DFT results

rev-vdW-DF2 predicts that a single Cu adatom on 4H-SiC(0001), with one H on each top Si atom (remark: the same calculation in r2SCAN+rVV10 missed its lab check on metal adatoms) has an adsorption energy from the free atom (negative if bound) of -0.505 eV. rev-vdW-DF2 gives an adlayer of Me-amd on Al-terminated RuAl(100) (1.61 nm² cell, Me-amd: N,N'-dimethylacetamidinate) (remark: not checked against measurements; at best metastable in rev-vdW-DF2; a forced packing, past saturation) a mean formation energy per adsorbate (5.0 per nm², against CH4(g), NH3(g) and H2(g)) of 3.71 eV. HSE06 ΔSCF on r2SCAN+rVV10 geometries gives a B atom (in B2H6; bonded to 4 H) of reacted B2H6 (rearranged) on hydroxylated monoclinic HfO2(-111), with 2.3 terminal OH and 2.3 bridging OH per nm² (coverage 0.76 per nm²) (remark: not checked against measurements; other products may be lower) a core-level B 1s binding-energy shift (relative to B bonded to 4 H and B in gaseous B2H6) of -2.92 eV. r2SCAN ΔSCF on r2SCAN+rVV10 geometries predicts that an O atom (bonded to Ru) of intact adsorbed RuO4 on pristine am-InGaZnO4 surface (adsorbed at an areal density of 0.86/nm²) (remark: its lab check passed, but had no case like this; one small patch, and a learned potential made the glass) has an initial-state part of the O 1s shift (relative to the substrate's own line) of 2.63 eV. rev-vdW-DF2 gives the band of the antisymmetric Si-O stretch of O bonded to two Si (one mode per cell) at the reacting site after the step O-SiH2I* + H2O → O-SiH2(OH)* + HI (earlier: SiH2I2 binds at O-H and loses I as HI) on α-cristobalite SiO2(101) with 4.9 single silanols per nm² (1.6 nm² cell) (remark: the product may have lower forms) a mean length of the stretching bonds of 1.623 Å. RPBE//rev-vdW-DF2 predicts that the surface reaction Al(CH3)2Cl* + TiF4* → Al(CH3)2ClF* + TiF3* on the Al-terminated γ-TiAl(110) surface (remark: a much lower path may exist) has an activation barrier from the separately adsorbed reactants of 1.51 eV. HSE06 ΔSCF on r2SCAN+rVV10 geometries predicts that an F atom (in F4S, which has no bond to the surface; bonded to S; one of 2 alike) of reacted SF6 (split into F4S (with no bond to the surface) and 2 × F (on Si)) on Si(100)-(2×1) with every dimer capped by one OH and one H, the OH groups aligned on one side of the row (adsorbed at an areal density of 0.85/nm²) (remark: its lab check passed, but had no case like this; other products may be lower; less sure, as electrons probably drifted into a level that the hole pulls down) has a core-level F 1s binding energy (from the vacuum level of the adsorbate-free surface, calibrated to one measured line) of 692.75 eV. transition-state theory on optB88-vdW//r2SCAN+rVV10 gives aniline adsorbed on OH-terminated hexagonal La2O3(0001) at a coverage of 10.0 OH nm⁻² (in-plane cell area 1.20 nm²) (remark: not checked against measurements; includes a rearrangement of the surface; the slab has a lower form; the surface has many forms, and lower ones may exist) a Arrhenius activation energy of molecular desorption (250 °C) of 1.01 eV, a log10 of the rate constant of molecular desorption in s⁻¹ (150 °C) of 5.7, a log10 of the rate constant of molecular desorption in s⁻¹ (250 °C) of 8.0, a log10 of the rate constant of molecular desorption in s⁻¹ (350 °C) of 9.6 and a log10 of the rate constant of molecular desorption in s⁻¹ (450 °C) of 10.7. LAK + Boltzmann transport with a constant relaxation time predicts that cubic Au5Ca (F-43m, #216) (relaxed using the r2SCAN functional) (remark: the same calculation in r2SCAN missed its lab check on Hall coefficients for a constant mean free path) has an ordinary weak-field Hall coefficient at 295 K (negative if electron-like) of -4.40 ×10⁻¹⁰ m³/C. r2SCAN-D4//ωB97X-D3(BJ) predicts that the gas-phase dissociation Te(OH)(OiPr) → Te(OiPr) + OH (remark: not checked against measurements) has a bond dissociation energy at 0 K of 2.76 eV. r2SCAN on HSE06 geometries gives a complex of a germanium monovacancy and a fluorine-for-oxygen substitution (V_Ge–F_O) in tetragonal germanium dioxide (charge -2, spin 1/2, about Cs symmetry, nucleus: Ge with 6 O at 1.74 to 1.97 Å, 1.91 Å from the atom with the most spin) a quadrupole coupling eQVzz/h of ⁷³Ge of 32.1 MHz and a net spin on the atom (in its Voronoi cell) of -0.009 electrons. RPBE//rev-vdW-DF2 predicts that the reaction MoO2(acac)2(g) + 2 O2(g) → Mo(s) + 10 CO(g) + 7 H2(g) (acac: acetylacetonate) (remark: this method missed its lab check, putting depositions too far uphill) has an electronic reaction energy of 5.48 eV, a reaction free energy with each gas at 1 bar (200 °C) of -6.06 eV, a reaction free energy with each gas at 1 bar (300 °C) of -8.05 eV and a reaction free energy with each gas at 1 bar (400 °C) of -10.05 eV. PBE0-D3(BJ)//ωB97X-D3(BJ) gives the gas-phase dissociation WCp(CO)(NO) → W(CO)(NO) + Cp (remark: not checked against measurements; the double hybrid and the other functionals disagree; a ground state's spin is unsure) a bond dissociation energy at 0 K of 4.99 eV. HSE06 on r2SCAN geometries predicts that a Zn atom (bonded to 4 O at 1.95 to 2.08 Å) in amorphous mixed oxide of indium, gallium and zinc in the atomic proportions 4:2:3 (defect-free, melt-quenched sample 2) (remark: such values missed their lab check; a learned potential made the glass) has a quadrupole coupling C_Q of ⁶⁷Zn of -17.1 MHz. PBEsol + Boltzmann transport with a constant mean free path gives α-gold monoselenide (r2SCAN-optimized geometry with lattice parameters b < c < a) (remark: not checked against measurements; without dispersion, so weakly bound layers or chains may lie too far apart) a transverse orbital magnetoresistance Δρ/ρ (averaged over three axes, with field times mean free path at 100 T nm) of 1.3 %, a transverse orbital magnetoresistance Δρ/ρ (averaged over three axes, with field times mean free path at 1000 T nm) of 80 %, a longitudinal orbital magnetoresistance Δρ/ρ (averaged over three axes, with field times mean free path at 100 T nm) of 0.58 % and a longitudinal orbital magnetoresistance Δρ/ρ (averaged over three axes, with field times mean free path at 1000 T nm) of 12 %. transition-state theory on HSE06-D3(BJ)//r2SCAN+rVV10 (no better than guessing on published processes) predicts that the initial uptake of HfCl4 with no inhibitor on Si(100)-(2×1), with one OH and one H on each dimer, and every OH on the same side of the row versus amorphous SiO2 with 4.1 OH per nm² (precursor gas at 10 Pa) (remark: r2SCAN+rVV10 missed its lab check on sticking probabilities; first steps on ideal surfaces, not a film's selectivity; one patch of a glass that a learned potential made; the slab has a lower form; this approach missed its lab check on selectivity) has a log10 of the uptake rate on hydroxylated Si over that on SiO2 (150 °C) of 0.0, a log10 of the uptake rate on hydroxylated Si over that on SiO2 (250 °C) of 0.0 and a log10 of the uptake rate on hydroxylated Si over that on SiO2 (350 °C) of -0.2. ωB97M-V//ωB97X-D3(BJ) gives the gas-phase dissociation HfH2F⁺ → HfH2⁺ + F (remark: not checked against measurements) a dissociation energy at 0 K of 6.67 eV. PBE0-D3(BJ)//ωB97X-D3(BJ) predicts that the gas-phase ligand exchange TiCpCl3 + Al(CH3)3 → Ti(CH3)CpCl2 + Al(CH3)2Cl (remark: not checked against measurements) has a transition-state enthalpy at 298 K (relative to the separated reactants, singlet path, step 1 of 2) of -6.3 kJ/mol. DFT-HSE06 gives Pca21-phase Hf0.5Zr0.5O2 with silicon on 6.25% of its cation sites and charge-uncompensated vacancies on 1.56% of its O sites (mechanically free, single Hf15Zr15Si2O63 SQS, monodomain, long axis as 1, polarization as 3, sign of P taken from the fluorite reference) (remark: not checked against measurements; the polar phase is strongly distorted; uncertain, as one strain is very soft) a piezoelectric constant d33 of -14.0 pm/V, a piezoelectric constant d31 of -22.4 pm/V, a piezoelectric constant d32 of -3.9 pm/V, a piezoelectric constant d15 of -105.4 pm/V and a piezoelectric constant d24 of 5.7 pm/V. r2SCAN + Boltzmann transport with a constant relaxation time gives orthorhombic NiScP (Pnma, #62) (relaxed using the r2SCAN functional, b the shortest axis and c the longest) (remark: this method missed its lab check on Hall coefficients for a constant mean free path; its Fermi surface is small, so slight doping could change this greatly; the mean Hall coefficient's sign depends on the scattering that is assumed; so anisotropic that a polycrystal's value can lie far from the mean) an ordinary weak-field Hall coefficient at 295 K (negative if electron-like) (field along a) of -360 ×10⁻¹⁰ m³/C, an ordinary weak-field Hall coefficient at 295 K (negative if electron-like) (field along b) of 147 ×10⁻¹⁰ m³/C, an ordinary weak-field Hall coefficient at 295 K (negative if electron-like) (field along c) of 452 ×10⁻¹⁰ m³/C and an ordinary weak-field Hall coefficient at 295 K (negative if electron-like) (averaged over directions) of 79.9 ×10⁻¹⁰ m³/C. PBE0-D3(BJ) predicts that the gas-phase reaction GeCl4 + H2S → GeCl3(SH) + HCl has a magnitude of the transition state's imaginary frequency of 418 cm-1, a S-H distance in the transition state (breaking bond) of 1.483 Å, a Ge-Cl distance in the transition state (breaking bond) of 2.533 Å, a Cl-H distance in the transition state (forming bond) of 1.739 Å and a Ge-S distance in the transition state (forming bond) of 2.384 Å. optB88-vdW//rev-vdW-DF2 gives HCl adsorbed on Al/Ni-terminated NiAl(110) precovered with 8.5 Cl per nm² (0.94 nm² cell) (remark: the same calculation in rev-vdW-DF2 missed its lab check on clean surfaces) an adsorption energy (negative if bound) of -0.19 eV and a change in adsorption energy from the clean surface (positive if weaker) of 0.08 eV. transition-state theory on optB88-vdW//r2SCAN+rVV10 gives the reaction RuO4 → RuO3* + O* at a full inhibitor layer of butyl(dimethylamino)dimethylsilane (bound by SiMe2(nBu)(NMe2) → SiC8H20N* + ½ H2; 1.9 per nm²) on bare Ru(0001) (1.57 nm² cell, gas at 10 Pa) (remark: not checked against measurements; an unconfirmed saddle; the inhibitors move aside, over an unknown barrier; with estimated vibrations) a log10 of the net rate per site in s⁻¹, ignoring competing reactions (150 °C) of 4.3, a log10 of the net rate per site in s⁻¹, ignoring competing reactions (250 °C) of 4.3 and a log10 of the net rate per site in s⁻¹, ignoring competing reactions (350 °C) of 4.2. r2SCAN on HSE06 geometries predicts that an iron-for-titanium substitution (Fe_Ti) in anatase (titanium dioxide) (charge 0, spin 2, about D2d symmetry, nucleus: Fe with 6 O at 1.83 to 1.98 Å, part of the defect and with the most spin) has a net spin on the atom (in its Voronoi cell) of 3.394 electrons.